Simulation summary

With rev-vdW-DF2, we obtain for MoSSe (Cm) a volume of 19.2 Å³ per atom.